First-principles data

SiH₂I₂ adsorbed on α-cristobalite SiO₂(101) with 4.9 F per nm², coverage 0.61 per nm², intact by RPBE-D3//r2SCAN+rVV10 (remark: not checked against measurements) → energy of adsorption, negative when adsorption is favorable -0.44 eV
CH2C(OH)CHCO adsorbed on Rh(100) by r2SCAN+rVV10//rev-vdW-DF2 (remark: the same calculation in rev-vdW-DF2 missed its lab check) → Ead (negative = bound) -4.05 eV, E_form (ref. CH₄(g), H₂O(g), H₂(g)) 3.77 eV
RhCl(CO)₂ on Si-terminated MnP-type RhSi(011) (cell axes b < a < c) pre-covered with 12.6 Si/nm², 1.58 nm² cell by r2SCAN+rVV10//rev-vdW-DF2 (remark: the same calculation in rev-vdW-DF2 missed its lab check on clean surfaces; the surface itself rearranges; an adsorbed state may be short-lived; it may split as it lands; the search may have missed a lower arrangement of the layer) → Ead (negative = bound) -3.55 eV, shift in adsorption energy vs. the clean surface (positive if weaker) 0.28 eV
atomic I adsorbed on Si-terminated NiSi2(111) precovered with 15.6 Si per nm², 1.15 nm² cell by rev-vdW-DF2 (remark: this method missed its lab check on clean surfaces) → Ead (negative = bound) -2.43 eV, shift in adsorption energy vs. the clean surface (positive if weaker) 0.08 eV
SiH₃N(CH₃)₂ on the Si-terminated tetragonal MoSi₂(112) surface at an initial Mo coverage of 19.4 atoms/nm², 1.24 nm² cell by rev-vdW-DF2 (remark: this method missed its lab check on clean surfaces; the surface itself rearranges; the layer rearranges into a lower form than its reference; an adsorbed state may be short-lived; it may split as it lands) → Ead (negative = bound) -3.75 eV
SiH₃CH₃ on Si-terminated CoSi₂(111) with 1.3 iPr-amd nm⁻² preadsorbed, 1.49 nm² cell, iPr-amd: N,N'-diisopropylacetamidinate by r2SCAN+rVV10//rev-vdW-DF2 (remark: the same calculation in rev-vdW-DF2 missed its lab check on clean surfaces) → Ead (negative = bound) -0.26 eV
atomic Br adsorbed on Si-terminated Mo₃Si(110) precovered with 14.8 Si per nm², 1.35 nm² cell by RPBE//rev-vdW-DF2 (remark: the same calculation in rev-vdW-DF2 missed its lab check on clean surfaces; the surface itself rearranges; the layer has a lower arrangement that the search missed) → Ead (negative = bound) -2.57 eV, shift in adsorption energy vs. the clean surface (positive if weaker) -0.13 eV
CoH(PF3)4 adsorbed on Co/Si-terminated CoSi(100) precovered with 2.6 PF3 per nm², 1.56 nm² cell by optB88-vdW//rev-vdW-DF2 (remark: the same calculation in rev-vdW-DF2 missed its lab check on clean surfaces) → Ead (negative = bound) -1.12 eV, shift in adsorption energy vs. the clean surface (positive if weaker) -0.17 eV
N2H4 adsorbed on Ir(211) precovered with 1.6 (MeCp) per nm², 1.82 nm² cell by rev-vdW-DF2 (remark: this method missed its lab check on clean surfaces) → Ead (negative = bound) -1.65 eV
MoOCl₃* on NH-precovered Mo(110), 10.7 NH nm⁻², 1.12 nm² cell by RPBE//rev-vdW-DF2 (remark: the same calculation in rev-vdW-DF2 missed its lab check on clean surfaces; the layer rearranges into a higher form than its reference, and a lower one may exist; it may split as it lands) → Ead (negative = bound) -0.46 eV
Al(CH₃)₂Cl adsorption on Al-terminated θ-phase CuAl₂(001) bearing 2.2 preadsorbed 1,1,1,5,5,5-hexafluoroacetylacetonate ligands per nm², 1.83 nm² cell, hfac: hexafluoroacetylacetonate by rev-vdW-DF2 (remark: this method missed its lab check on clean surfaces; the layer rearranges into a lower form than its reference; the layer has a lower arrangement that the search missed; the search may have missed a lower arrangement of the layer) → Ead (negative = bound) -0.90 eV
C₂H₆ on Ge(100)(2×1) with a single OH and a single H on each dimer, the OH groups aligned on one side of the row, coverage 0.78 per nm², intact by HSE06-D3//r2SCAN+rVV10 (remark: not checked against measurements) → energy of adsorption, negative when adsorption is favorable -0.23 eV
CH4 adsorbed on bare GaSb(110), coverage 0.63 per nm², intact by ωB97M-V//r2SCAN+rVV10 (remark: the same calculation in r2SCAN+rVV10 missed its lab check) → energy of adsorption, negative when adsorption is favorable -0.22 eV
CH3 adsorbed on Ru(10-15) precovered with 8.9 CO per nm², 1.35 nm² cell by optB88-vdW//rev-vdW-DF2 (remark: the same calculation in rev-vdW-DF2 missed its lab check on clean surfaces; the layer rearranges into a higher form than its reference, and a lower one may exist; the search may have missed a lower arrangement of the layer) → Ead (negative = bound) -1.81 eV, shift in adsorption energy vs. the clean surface (positive if weaker) 0.74 eV
SiH₂I₂ on Si-terminated IrSi(011) (cell axes b < a < c) pre-covered with 19.1 Ir/nm², 1.57 nm² cell by optB88-vdW//rev-vdW-DF2 (remark: the same calculation in rev-vdW-DF2 missed its lab check on clean surfaces; it may split as it lands) → Ead (negative = bound) -1.60 eV
HCl on the Al-terminated (110) surface of γ-TiAl bearing 11.0 Cl atoms per nm², 1.37 nm² cell by RPBE//rev-vdW-DF2 (remark: the same calculation in rev-vdW-DF2 missed its lab check on clean surfaces; the surface itself rearranges; the layer rearranges into a lower form than its reference; may include a further rebuilding of the surface; the layer is metastable) → Ead (negative = bound) 0.02 eV, shift in adsorption energy vs. the clean surface (positive if weaker) 0.05 eV
atomic N adsorbed on AlN(10-10), with one OH on each top Al and one H on each top N, coverage 1.08 per nm² by rev-vdW-DF2//r2SCAN+rVV10 (remark: not checked against measurements; the surface is metastable, as it has a lower form; a bond of the surface opens) → energy of adsorption, negative when adsorption is favorable -2.10 eV, Ead referenced to 0.5 N₂ 3.05 eV
Zr(NEtMe)4 adsorbed on a free monolayer of MoS2, with one top S in 16 missing, coverage 0.72 per nm², intact by rev-vdW-DF2//r2SCAN+rVV10 (remark: not checked against measurements; the gap nearly closes, so it's sensitive to the cell and method) → energy of adsorption, negative when adsorption is favorable -0.94 eV
GeH4 adsorbed on Si0.5Ge0.5(100), with OH on each dimer's Si and H on its Ge, on alternate sides of the row, coverage 0.82 per nm², intact by ωB97M-V//r2SCAN+rVV10 (remark: not checked against measurements; one random arrangement of the alloy) → energy of adsorption, negative when adsorption is favorable -0.33 eV
RuO₄ on bare h-La₂O₃(0001), coverage 0.83 per nm², intact by HSE06-D3//r2SCAN+rVV10 (remark: not checked against measurements) → energy of adsorption, negative when adsorption is favorable -1.15 eV
CO adsorbed on bare amorphous HfO2, coverage 0.84 per nm², intact by r2SCAN+rVV10 (remark: not checked against measurements; one small patch, and a learned potential made the glass) → energy of adsorption, negative when adsorption is favorable -0.82 eV
AsH3 adsorbed on bare Pd(111), coverage 0.95 per nm², intact by RPBE (remark: the same calculation in r2SCAN+rVV10 missed its lab check; at best metastable, as a reacted form is lower in r2SCAN+rVV10) → energy of adsorption, negative when adsorption is favorable -0.56 eV
SiMe3(NMe2) adsorbed on diamond(111), with one H on each top C atom, coverage 1.14 per nm², intact by ωB97M-V//r2SCAN+rVV10 (remark: not checked against measurements) → energy of adsorption, negative when adsorption is favorable -0.62 eV
Ti(OiPr)4 adsorbed on fluorinated monoclinic ZrO2(-111), with 18.0 F per nm², coverage 0.56 per nm², intact by ωB97M-V//r2SCAN+rVV10 (remark: not checked against measurements; the surface is metastable, as it has a lower form; a bond of the surface opens) → energy of adsorption, negative when adsorption is favorable -2.51 eV
SiH2Cl2 adsorbed on Si-terminated NbSi2(10-12) precovered with 7.8 CH3 per nm², 1.53 nm² cell by r2SCAN+rVV10//rev-vdW-DF2 (remark: the same calculation in rev-vdW-DF2 missed its lab check on clean surfaces; the surface itself rearranges; it may split as it lands; may include a further rebuilding of the surface) → Ead (negative = bound) -0.28 eV
Al(C₂H₅)₃* on acac-precovered Al₃Sc(111) (mixed Al–Sc termination, 2.5 acac ligands/nm²), 2.03 nm² cell, acac: acetylacetonate by RPBE//rev-vdW-DF2 (remark: the same calculation in rev-vdW-DF2 missed its lab check on clean surfaces) → Ead (negative = bound) 1.12 eV
Si₂H₆_ad on the NiSi(111) facet terminated by both Ni and Si and already bearing CO at a surface density of 8.6 nm⁻², 1.16 nm² cell by optB88-vdW//rev-vdW-DF2 (remark: the same calculation in rev-vdW-DF2 missed its lab check on clean surfaces; the surface itself rearranges) → Ead (negative = bound) -0.48 eV
Si(OEt)4 adsorbed on hydroxylated bixbyite In2O3(111), with 3.4 bridging OH per nm², coverage 0.56 per nm², intact by r2SCAN+rVV10 (remark: not checked against measurements) → energy of adsorption, negative when adsorption is favorable -2.01 eV
SiHI₃ on Si-terminated HfSi(210) (b < c < a setting) by r2SCAN+rVV10//rev-vdW-DF2 (remark: the same calculation in rev-vdW-DF2 missed its lab check; an adsorbate has partly split; some starts fell apart, so it may be short-lived) → Ead (negative = bound) -2.50 eV, E_form (ref. HI(g), SiH₄(g), H₂(g)) -4.61 eV
SiH₃N(CH₃)₂ on Si-terminated PtSi(011) (cell axes b < a < c) pre-covered with 6.3 Cl/nm², 1.58 nm² cell by optB88-vdW//rev-vdW-DF2 (remark: the same calculation in rev-vdW-DF2 missed its lab check on clean surfaces) → Ead (negative = bound) -0.49 eV
CoCp(CO)2 adsorbed on bare MgO(100), coverage 0.71 per nm², intact by ωB97M-V//r2SCAN+rVV10 (remark: not checked against measurements) → energy of adsorption, negative when adsorption is favorable -0.76 eV
W(NtBu)2(NMe2)2 adsorbed on fluorinated wurtzite ZnO(10-10), with 11.9 F per nm², coverage 0.50 per nm², intact by r2SCAN+rVV10 (remark: not checked against measurements; the surface is metastable, as it has a lower form; a bond of the surface opens) → energy of adsorption, negative when adsorption is favorable -2.52 eV